First-principles data

We ran r2SCAN meta-GGA on LuRuZn4 (F-43m) and found that its formation energy is -0.35 eV per atom.

When tetragonal PdS is calculated with HSE06 hybrid DFT, the formation energy is -0.55 eV per atom. When PdS (P42/m) is measured, the formation enthalpy is -75 kJ/mol, or -0.389 eV/atom.